{"compound": "InGaZnO4 (amorphous, quench rate = 270 K/ps)", "system": "O atom (of a hydroxyl; neighbours Zn at 2.07 Å (which has 4 O), In at 2.17 Å (6 O), In at 2.29 Å (6 O); H at 0.991 Å; 0.99 Å from the defect) at interstitial H (charge -1; as a hydroxyl; nearest metals In at 2.5 Å, In at 2.5 Å, In at 2.8 Å, Zn at 2.8 Å and In at 3.0 Å)", "method": "LAK on r2SCAN geometries", "remark": "such values missed their lab check; a learned potential made the glass; metals trap two of the electrons, and in HSE06 such forms are almost never as stable as charge +1", "nuclear quadrupole coupling constant C_Q of ¹⁷O [MHz]": -5.68, "EFG asymmetry parameter η": 0.26}
{"compound": "amorphous In-Ga-Zn-O (In:Ga:Zn = 2:2:1)", "system": "O atom (bonded to 3 Ga; 3.20 Å from the defect) at interstitial H (charge +1; as a hydroxyl; nearest metals Zn at 2.3 Å, Zn at 2.5 Å, In at 2.7 Å, Ga at 2.9 Å and Ga at 3.0 Å)", "method": "LAK on r2SCAN geometries", "remark": "such values missed their lab check; a learned potential made the glass; includes a lasting rearrangement of the glass", "nuclear quadrupole coupling constant C_Q of ¹⁷O [MHz]": 4.76}
{"compound": "amorphous Ga2O3", "system": "O atom (bonded to 3 Ga; 2.43 Å from the defect) at an O vacancy holding two H (charge +2; as one H on metal and a hydroxyl; the missing O was bonded to 4 Ga; nearest metals Ga at 1.8 Å, Ga at 2.1 Å, Ga at 2.2 Å, Ga at 2.4 Å and Ga at 3.3 Å)", "method": "LAK on r2SCAN geometries", "remark": "such values missed their lab check; a learned potential made the glass", "nuclear quadrupole coupling constant C_Q of ¹⁷O [MHz]": 4.07}
{"compound": "amorphous-phase In2O3", "system": "O atom (of a hydroxyl; neighbours In at 2.20 Å (which has 5 O), In at 2.24 Å (6 O), In at 2.35 Å (6 O); H at 0.990 Å; 0.99 Å from the defect) at interstitial H (charge -1; as a hydroxyl; nearest metals In at 2.6 Å, In at 2.7 Å, In at 2.8 Å, In at 2.9 Å and In at 3.0 Å)", "method": "LAK on r2SCAN geometries", "remark": "such values missed their lab check; a learned potential made the glass; metals trap two of the electrons, and in HSE06 such forms are almost never as stable as charge +1; includes a lasting rearrangement of the glass", "nuclear quadrupole coupling constant C_Q of ¹⁷O [MHz]": -4.94, "EFG asymmetry parameter η": 0.39}
{"compound": "amorphous In-Ga-Zn-O (In:Ga:Zn = 2:1:1)", "system": "O atom (bonded to 2 In and 2 Zn; to 3 In and 1 Zn without the defect; 3.01 Å from the defect) at an O vacancy holding two H (charge 0; as two H on metals; the missing O was bonded to 3 In and 1 Zn; nearest metals In at 2.0 Å, In at 2.2 Å, In at 2.3 Å, Zn at 3.1 Å and Ga at 3.6 Å)", "method": "DFT (r2SCAN)", "remark": "such values missed their lab check; a learned potential made the glass", "nuclear quadrupole coupling constant C_Q of ¹⁷O [MHz]": -2.69, "EFG asymmetry parameter η": 0.48}
{"compound": "amorphous In-Ga-Zn-O (In:Ga:Zn = 4:1:1)", "system": "O atom (bonded to 2 In and 2 Zn; 2.65 Å from the defect) at an O vacancy holding two H (charge +2; as one H on metal and a hydroxyl; the missing O was bonded to 3 In and 1 Zn; nearest metals Zn at 1.9 Å, In at 2.1 Å, In at 2.2 Å, In at 2.4 Å and In at 3.6 Å)", "method": "LAK on r2SCAN geometries", "remark": "such values missed their lab check; a learned potential made the glass", "nuclear quadrupole coupling constant C_Q of ¹⁷O [MHz]": 2.28}
{"compound": "amorphous Ga-Zn oxide (Ga:Zn = 1:5)", "system": "O atom (bonded to 3 Zn at 1.84 to 1.93 Å), defect-free, quenched sample 2", "method": "LAK on r2SCAN geometries", "remark": "such values missed their lab check; a learned potential made the glass", "nuclear quadrupole coupling constant C_Q of ¹⁷O [MHz]": 4.00}
{"compound": "amorphous In-Ga-Zn-O (In:Ga:Zn = 3:1:2)", "system": "O atom (bonded to 3 In and 1 Zn at 2.12 to 2.24 Å), pristine, quenched model 7", "method": "r2SCAN with semicore states", "remark": "such values missed their lab check; a learned potential made the glass", "nuclear quadrupole coupling constant C_Q of ¹⁷O [MHz]": -2.99}
{"compound": "amorphous indium-gallium oxide (2:1 In:Ga)", "system": "O atom (bonded to 2 In and 2 Ga; 3.70 Å from the defect) at interstitial H (charge -1; as H on metal; nearest metals In at 1.8 Å, In at 2.2 Å, Ga at 2.3 Å, In at 2.6 Å and Ga at 3.5 Å)", "method": "DFT (r2SCAN)", "remark": "such values missed their lab check; a learned potential made the glass; usually not the lowest form at this charge", "nuclear quadrupole coupling constant C_Q of ¹⁷O [MHz]": 2.79, "EFG asymmetry parameter η": 0.84}
{"compound": "amorphous In-Ga-Zn oxide (In:Ga:Zn = 10:1:1)", "system": "O atom (bonded to 2 In and 1 Zn at 1.87 to 2.32 Å), defect-free, quenched sample 1", "method": "HSE06 on r2SCAN geometries", "remark": "such values missed their lab check; a learned potential made the glass", "nuclear quadrupole coupling constant C_Q of ¹⁷O [MHz]": 5.47}
{"compound": "amorphous In-Ga-Zn oxide (In:Ga:Zn = 3:1:1)", "system": "O atom (bonded to 4 In at 2.18 to 2.30 Å), defect-free, quenched sample 2", "method": "r2SCAN with semicore states", "remark": "such values missed their lab check; a learned potential made the glass", "nuclear quadrupole coupling constant C_Q of ¹⁷O [MHz]": 2.36}
{"compound": "amorphous In-Ga-Zn-O (In:Ga:Zn = 5:1:3)", "system": "O atom (bonded to 1 Ga and 2 Zn at 1.81 to 1.93 Å), pristine, quenched model 2", "method": "LAK on r2SCAN geometries", "remark": "such values missed their lab check; a learned potential made the glass", "nuclear quadrupole coupling constant C_Q of ¹⁷O [MHz]": 3.14}
{"compound": "amorphous In-Ga-Zn-O (In:Ga:Zn = 2:3:1)", "system": "O atom (bonded to 1 In and 2 Ga; 3.72 Å from the defect) at an O vacancy holding one H (charge +1; as H on metal; the missing O was bonded to 1 In and 2 Ga; nearest metals Ga at 1.8 Å, In at 2.2 Å, Ga at 2.9 Å, Ga at 3.4 Å and Ga at 3.6 Å)", "method": "LAK on r2SCAN geometries", "remark": "such values missed their lab check; a learned potential made the glass; includes a lasting rearrangement of the glass", "nuclear quadrupole coupling constant C_Q of ¹⁷O [MHz]": 4.51}
{"compound": "amorphous indium-zinc oxide (1:2 In:Zn)", "system": "O atom (bonded to 4 Zn; 3.73 Å from the defect) at an O vacancy (charge 0; the missing O was bonded to 1 In and 3 Zn; nearest metals In at 1.3 Å, Zn at 1.7 Å, Zn at 2.4 Å, Zn at 2.6 Å and Zn at 3.5 Å)", "method": "LAK on r2SCAN geometries", "remark": "such values missed their lab check; a learned potential made the glass", "nuclear quadrupole coupling constant C_Q of ¹⁷O [MHz]": 3.10}
{"compound": "amorphous gallium-zinc oxide (1:1 Ga:Zn)", "system": "O atom (bonded to 1 Ga and 2 Zn; 3.47 Å from the defect) at an O vacancy (charge 0; the missing O was bonded to 2 Ga and 2 Zn; nearest metals Ga at 1.4 Å, Ga at 1.6 Å, Zn at 2.3 Å, Zn at 2.8 Å and Zn at 2.9 Å)", "method": "DFT (r2SCAN)", "remark": "such values missed their lab check; a learned potential made the glass", "nuclear quadrupole coupling constant C_Q of ¹⁷O [MHz]": -4.56, "EFG asymmetry parameter η": 0.63}
{"compound": "amorphous In-Ga-Zn-O (In:Ga:Zn = 1:1:2)", "system": "O atom (bonded to 1 In, 1 Ga and 1 Zn; 3.03 Å from the defect) at an O vacancy holding one H (charge -1; as H on metal; the missing O was bonded to 1 In and 2 Zn; nearest metals Zn at 1.9 Å, Zn at 2.3 Å, Zn at 2.9 Å, In at 2.9 Å and Zn at 3.3 Å)", "method": "HSE06 on r2SCAN geometries", "remark": "such values missed their lab check; a learned potential made the glass; it may ionize in a larger cell; metals trap two of the electrons, and in HSE06 such forms are almost never as stable as charge +1; includes a lasting rearrangement of the glass", "nuclear quadrupole coupling constant C_Q of ¹⁷O [MHz]": 4.35}
{"compound": "amorphous In-Ga-Zn-O (In:Ga:Zn = 4:2:3)", "system": "O atom (bonded to 1 In and 3 Zn; 3.94 Å from the defect) at interstitial H (charge +1; as a hydroxyl; nearest metals Zn at 2.3 Å, Zn at 2.4 Å, In at 2.7 Å, In at 2.8 Å and Ga at 2.9 Å)", "method": "LAK on r2SCAN geometries", "remark": "such values missed their lab check; a learned potential made the glass; the structure isn't a minimum in HSE06; includes a lasting rearrangement of the glass", "nuclear quadrupole coupling constant C_Q of ¹⁷O [MHz]": -1.37}
{"compound": "amorphous In-Ga-Zn-O (In:Ga:Zn = 1:3:6)", "system": "O atom (bonded to 1 Ga and 2 Zn; 3.24 Å from the defect) at an O vacancy (charge +2; the missing O was bonded to 1 In, 2 Ga and 1 Zn; nearest metals Zn at 2.3 Å, In at 2.6 Å, Ga at 2.8 Å, Ga at 2.9 Å and Ga at 3.1 Å)", "method": "HSE06 on r2SCAN geometries", "remark": "such values missed their lab check; a learned potential made the glass", "nuclear quadrupole coupling constant C_Q of ¹⁷O [MHz]": 4.77}
{"compound": "amorphous In-Ga-Zn-O (In:Ga:Zn = 2:1:3)", "system": "O atom (bonded to 1 In, 1 Ga and 1 Zn; 3.24 Å from the defect) at an O vacancy holding one H (charge +1; as H on metal; the missing O was bonded to 2 In, 1 Ga and 1 Zn; nearest metals In at 2.1 Å, In at 2.3 Å, Ga at 2.3 Å, Zn at 3.0 Å and Zn at 3.4 Å)", "method": "LAK on r2SCAN geometries", "remark": "such values missed their lab check; a learned potential made the glass", "nuclear quadrupole coupling constant C_Q of ¹⁷O [MHz]": 4.08}